Formula; Case; Theory; Remark; Pristine-wall migration barrier for the same area of wall [eV]
La dopant on the Hf site at the 180° (100) domain wall in orthorhombic Pca2_1 Hf0.5Zr0.5O2; same tetragonal pattern in both domains, no polar-layer offset, cation species alternating by plane along [001], defect charge -1, site (0, 0, 0) of the nonpolar parent cell, wall area per defect 51 Å², wall moving by the shift-inside path (O stays within its cation tetrahedron); r²SCAN on r²SCAN+rVV10 geometries; "not checked against measurements; depends on the cell's width"; 0.292
La dopant on the Hf site at the 180° (010) domain wall in orthorhombic Pca2_1 HfO2; tetragonal order parameter of equal sign on both sides, polar layers in registry, charge q = -1, defect at (0, 0, 0) referred to the nonpolar parent cell, 106 Å² of wall per defect, wall moves by O shifting within its tetrahedral cation cage; PBEsol on r²SCAN+rVV10 geometries; not checked against measurements; 0.463
substitutional Al on the Hf site paired with one oxygen vacancy at the head-to-tail 90° (011) domain wall in Pca2₁ Hf0.5Zr0.5O2; a twin that exchanges b and c, by the operation (a,c,b), cations ordered in planes that alternate along a, charge +1, defect at (0, 0, 0) and (0.25, -0.25, -0.25) of the non-polar parent's cell, 3-fold O site, one defect per 75 Å² of wall, wall moving with oxygen staying in its cation tetrahedron; HSE06 on r²SCAN+rVV10 geometries; not checked against measurements; 0.041
Al in place of Zr at the 180° domain wall on (100) in polar orthorhombic (Pca21) ZrO2; with the tetragonal pattern reversed and the polar layers in register, charge -1, defect at (0, 0, 0) of the non-polar parent's cell, one defect per 51 Å² of wall, wall moving with oxygen crossing the cation plane; PBEsol on r²SCAN+rVV10 geometries; not checked against measurements; 0.086
tetragonal BaTiO3 with Fe replacing Ti at the 180° domain wall on (100); a and b constrained to SrTiO3 substrate values, total defect charge q = -1, defect at x, y, z = (0.5, 0.5, 0.5) in the non-polar parent phase cell, one per 65 Å² of wall area, no bowing or kinks during wall motion; r²SCAN+rVV10; not checked against measurements; 0.296
Si_Hf–V_O complex at the 180° (010) domain wall in orthorhombic Pca2_1 Hf0.5Zr0.5O2; charge state 0, 3-fold O site, defect positions (0, 0, 0) and (0.25, -0.25, 0.25) in the cell of the nonpolar parent phase, alternating cation layers along c, tetragonal pattern and polar-layer registry preserved, 1 defect/53 Å² of wall, O atoms stay in their cation tetrahedra as the wall advances; HSE06 on r²SCAN+rVV10 geometries; not checked against measurements; 0.145
wurtzite AlN, 180° DW, (21-30) wall plane, V_N at the wall; IDB* kinked at intervals of 2½ cells, wall step carried by those kinks, +2% equibiaxial strain normal to P, charge +1, areal defect density on the wall of 1 per 82 Å²; PBEsol on r²SCAN+rVV10 geometries; not checked against measurements; 0.752
Fe_Ti–V_O pair at a (100)-oriented 180° domain wall of tetragonal PbTiO3; epitaxially strained to SrTiO3 along a and b, q = +1, defect sites (0.5, 0.5, 0.5) and (0.5, 0, 0.5) in the nonpolar reference cell, 1 complex per 65 Å² of DW, DW constrained to migrate as a flat plane; r²SCAN+rVV10; not checked against measurements; 0.317
S-for-N substitution at the (11-20) 180° domain wall of wurtzite-structure AlN; armchair polarity-inversion boundary, defect charge +1, one per 107 Å² of interface, migration without kinks or bulging; PBEsol on r²SCAN+rVV10 geometries; not checked against measurements; 1.873
missing O atom at the (100) 180° domain wall of ferroelectric orthorhombic Hf0.5Zr0.5O2 (space group Pca2₁); wall propagation with each O staying in its own cation tetrahedron, tetragonal mode unflipped, zero polar-layer shift, (001)-layered cations, defect charge +2, 4-fold O site at (0.25, 0.25, 0.25) of the nonpolar prototype cell, areal defect density 1/(51 Å²); LDA on r²SCAN+rVV10 geometries; "not checked against measurements; depends on the cell's width"; 0.293
W dopant on the Hf site at the 180° (010) domain wall in orthorhombic Pca2_1 Hf0.5Zr0.5O2; Pbca-type DW (tetragonal-mode reversal, no polar-layer shift), alternating (001) cation planes, charge state +2, defect site (0, 0, 0) of the nonpolar parent, 53 Å² of DW per defect, DW migration with O crossing the cation plane; HSE06 on r²SCAN+rVV10 geometries; not checked against measurements; 0.849
Y dopant on the Hf site at the 180° (110) domain wall in orthorhombic Pca2_1 Hf0.5Zr0.5O2; with the tetragonal pattern reversed and the polar layers in register, cations ordered in planes that alternate along c, charge -1, defect at (0, 0, 0) of the non-polar parent's cell, one defect per 74 Å² of wall, wall moving with oxygen crossing the cation plane; LDA on r²SCAN+rVV10 geometries; "not checked against measurements; depends on the cell's width"; 0.257
In in place of Li at the 180° domain wall on (11-20) in R3c LiNbO3; the Y wall, charge +2, defect at (0.25, 0.25, 0.25) of the non-polar parent's rhombohedral cell, one defect per 82 Å² of wall; PBEsol on r²SCAN+rVV10 geometries; not checked against measurements; 0.172
Hf-for-Al substitution at the (10-10) 180° domain wall of wurtzite-structure AlN; zigzag IDB*, +2% biaxial strain perpendicular to c, q = +1, 93 Å² of wall per defect, moving wall constrained to stay flat; HSE06 on r²SCAN+rVV10 geometries; not checked against measurements; 2.491
O-for-N substitution at the (21-30) 180° domain wall of wurtzite-structure AlN; IDB* kinked at intervals of 2½ cells, wall step carried by those kinks, -2% equibiaxial strain normal to P, charge +1, areal defect density on the wall of 1 per 81 Å²; PBEsol on r²SCAN+rVV10 geometries; not checked against measurements; 1.161
Gd dopant on the Hf site at the 180° (100) domain wall in orthorhombic Pca2_1 HfO2; tetragonal order parameter of equal sign on both sides, polar layers in registry, charge q = -1, defect at (0.5, 0, 0.5) referred to the nonpolar parent cell, 51 Å² of wall per defect, wall moves by O shifting within its tetrahedral cation cage; PBEsol on r²SCAN+rVV10 geometries; "not checked against measurements; depends on the cell's width"; 0.321
Y dopant on the Hf site at the 180° (010) domain wall in orthorhombic Pca2_1 HfO2; with the tetragonal pattern kept and the polar layers in register, at -1% biaxial strain across the polar axis, charge -1, defect at (0, 0, 0) of the non-polar parent's cell, one defect per 53 Å² of wall, wall moving with oxygen staying in its cation tetrahedron; HSE06 on r²SCAN+rVV10 geometries; not checked against measurements; 0.193
scandium replacing aluminum paired with oxygen replacing nitrogen at the 180-degree domain wall on (21-30) in wurtzite AlN; kinked IDB*, kink spacing 2½ cells, migrating by kink motion, charge state +1, defect at fractional coordinates (0.333, 0.667, 0) and (0.333, 0.667, 0.5) of the nonpolar parent cell, one defect per 82 Å² of wall; r²SCAN+rVV10; not checked against measurements; 1.025
Ti-for-Al substitution at the (10-10) 180° domain wall of wurtzite-structure AlN; IDB* zigzag wall, q = +1, 93 Å² of wall per defect, wall kept planar as it moves; r²SCAN on r²SCAN+rVV10 geometries; not checked against measurements; 3.110
Al_Hf–V_O complex at the 180° (100) domain wall in orthorhombic Pca2_1 HfO2; with the tetragonal pattern reversed and the polar layers in register, charge +1, defect at (0, 0, 0) and (-0.25, -0.25, 0.25) of the non-polar parent's cell, 3-fold O site, one defect per 51 Å² of wall, wall moving with oxygen crossing the cation plane; LDA on r²SCAN+rVV10 geometries; not checked against measurements; 0.124
scandium replacing aluminum paired with a vacancy of nitrogen at the 180-degree domain wall on (11-20) in wurtzite AlN; migration of an armchair inversion boundary held planar, one defect pair per 107 Å² of wall, overall charge +1, nonpolar parent-cell positions (0.333, 0.667, 0) and (0.333, 0.667, -0.5); r²SCAN+rVV10; not checked against measurements; 2.042
F in place of O at the 180° domain wall on (11-20) in R3c LiNbO3; the Y wall, charge +1, defect at (0.875, 0.25, 0.625) of the non-polar parent's rhombohedral cell, one defect per 82 Å² of wall; HSE06 on r²SCAN+rVV10 geometries; not checked against measurements; 0.219
Y_Zr–V_O complex at the 180° (010) domain wall in orthorhombic Pca2_1 ZrO2; Pbca-like wall with tetragonal mode reversed and polar layers in registry, q = +1, defect pair at (0, 0, 0) and (-0.25, -0.25, 0.25) in the nonpolar parent cell, 3-fold coordinated O site, one pair per 54 Å² of wall, wall motion with O passing through the cation plane; LDA on r²SCAN+rVV10 geometries; not checked against measurements; 0.690
N in place of O at the 180° domain wall on (100) in tetragonal PbTiO3; with a and b clamped to SrTiO3, charge -1, defect at (0, 0.5, 0.5) of the non-polar parent's cell, one defect per 65 Å² of wall, wall moving held flat; r²SCAN on r²SCAN+rVV10 geometries; not checked against measurements; 0.331